Simulation summary

crystal, symmetry, case, functional, result, experimental value
D022-TiGa3, I4/mmm, -, DFT (r2SCAN), mass density 6.89 g/cm3; energy above the lowest-energy combination of other phases -38 meV/atom; D(E_F) 0.33 per eV per atom, -
K2NbO3(OH), Cm, -, DFT (r2SCAN), average volume per atom 13.4 Å3/atom, -
ScHfBTe, P6_3mc, -, DFT (r2SCAN), total magnetic moment per atom 0.00 μB per atom, -
CaNiAs, P6_3/mmc, -, DFT (r2SCAN), minimum plasma energy over polarizations 1.65 eV; solar absorptance of a flat surface 49 %; plasmonic quality factor −ε_1/ε_2 at 633 nm 0.37; spectral reflectance at 633 nm 52 %; visible light transmission (VLT) at 10 nm film thickness 56 %; reflectance contrast between polarisations at 633 nm 39 points, -
LaAgNb4O12, P2, -, DFT (r2SCAN), calculated energy band gap 2.13 eV, -
CsSb4O6I, P6/mmm, -, rev-vdW-DF2, total magnetic moment per atom 0.00 μB per atom, -
lithium tetrafluoronickelate(II), I4/mmm, compare: mixture, DFT (LDA), volume V calculated within the local density approximation (LDA) 8.97 Å3/atom; LDA formation energy -2.540 eV/atom; maximum local magnetic moment (LDA) 1.43 μ_B, -
ThCoIn5, P4/mmm, -, DFT (r2SCAN), "largest atom-resolved magnetic moment 0.91 μ_B; volume magnetization μ_0M 0.00 T; Fermi-level spin polarization magnitude 0.0 %; lowest energy among non-FM spin configurations, referenced to FM -14 meV per magnetic atom", -
K5V3F20, C2/m, -, r²SCAN+rVV10, mass density 2.93 g/cm3; energy above the lowest-energy combination of other phases 35 meV/atom; E_coh 4.39 eV/atom, -
TaNb2O3, P-62m, -, DFT (r2SCAN), mass density 9.76 g/cm3; energy above the lowest-energy combination of other phases 446 meV/atom; E_coh 6.65 eV/atom; D(E_F) 0.74 per eV per atom, -
Rb2NaLuF6, Fm-3m, -, DFT (r2SCAN), static dielectric constant 9.3, -
LiSn2P2, R-3m, -, linear response in PBEsol, electron-phonon mass enhancement parameter λ 0.59, -
Hf2S3, R3m, -, DFT (r2SCAN), average volume per atom 20.7 Å3/atom, -
Na2CaHfO4, C2, -, DFT (r2SCAN), mass density 5.38 g/cm3; E_coh 5.61 eV/atom, -
rock salt rubidium hydride, -, -, r²SCAN+rVV10, ΔH_f -0.28 eV/atom, formation enthalpy -54.3 kJ/mol
LiCdTaS4, I-4, -, DFT (r2SCAN), mass density 3.94 g/cm3; energy above the lowest-energy combination of other phases 63 meV/atom; E_coh 4.26 eV/atom, -